When luzonite AlGa3As4 [P-43m] is calculated with DFT-HSE06 (remark: doubtful: it includes the strain energy of another functional's geometry), the energy of mixing from GaAs and AlAs in the F-43m structure is 2.059 meV/atom.
When GaAl₃As₄ [P-43m, cubic] is calculated with GFN1-xTB (tight binding), the energy of mixing from GaAs and AlAs in the F-43m structure is -22.56 meV/atom.